- NaYCoWO6 in P21, neutral Y-on-Na antisite, 40-atom cell: LDA net spin moment of the cell 10 μB, largest spin moment on one atom 2.276 μB
- Ta₂Pd₁₈In₃Ga in No. 139: MACE-MPA-0 (machine-learned potential) elastic Debye temperature 317.0 K
- ilmenite-type ZnGeO₃ in No. 148, W_Zn center, 1 out of 8: HISS (remark: doubtful: the moment doesn't fit the electron count, so bands are partly filled on this k-mesh) calculated widest gap near the Fermi level 3.229 eV, calculated gap between filled and empty levels 0.000 eV, net spin moment of the cell 3 μB, largest spin moment on one atom 1.760 μB
- La₂Zn₄GaAl₃ in No. 115, neutral V_La center, supercell of 30 atoms: r2SCAN mean outward shift of the defect site's first shell of neighbours -0.005 Å, largest shift of a host atom 0.106 Å
- Al6NP4As in Pm, neutral P vacancy (site 1 of 4), 24-atom cell, from the pure elements: r2SCAN defect formation energy 3.57 eV
- ZrTa2Al4 in I4/mmm, (101) surface, 4.2 Å film: LDA work function 4.65 eV
- Sr2RuRhSi2 in P-4m2, neutral Rh-on-Si antisite, 24-atom cell, from the pure elements: HSE06 (remark: doubtful: it includes the strain energy of another functional's geometry) defect formation energy 2.40 eV
- NaCd₂GaO₄ in No. 121, neutral Oᵢ center, supercell of 40 atoms: DD-RSH-CAM calculated widest gap near the Fermi level 3.624 eV, calculated gap between filled and empty levels 3.624 eV
- SrFeGa₄ in No. 51, Al_Ga center (4-fold site), 1 out of 16: PET-OMat-S (machine-learned potential) (remark: doubtful: a label or description may not fit the structure that was computed) substitution energy -0.10 eV
- ScTi₂Ir₉ in No. 123, neutral V_Ir center (site 1 of 4), supercell of 48 atoms: r²SCAN+rVV10 density of states within about 0.4 eV of the Fermi level 0.808 states/eV per atom
- CdI2 in R-3m, sheet, 4 layers: SCAN+rVV10 ionization potential 6.65 eV
- SrAgAl₆ in No. 123, neutral V_Ag center, 32-atom supercell, referenced to the pure elements: LDA (remark: doubtful: it includes the strain energy of another functional's geometry) defect formation energy 1.53 eV
- Sc₂ZrGaN in No. 123, neutral Nᵢ center, 40-atom supercell, referenced to the pure elements: HSE06 (remark: doubtful: it includes the strain energy of another functional's geometry) defect formation energy -1.57 eV
- GeS2 in I-42d, In substituting for Ge, 1 in 16: r2SCAN (remark: doubtful: the moment doesn't fit the electron count, so bands are partly filled on this k-mesh) net spin moment of the cell 0.801 μB, largest spin moment on one atom 0.072 μB
- Ge₄SiC in No. 119, Ga_Ge center (next to 2 C and 2 Ge), 1 out of 20: r2SCAN density of states within about 0.4 eV of the Fermi level 0.128 states/eV per atom
- Zr₄CoNi in No. 67: MACE-MPA-0 (machine-learned potential) volume 18.6 Å³ per atom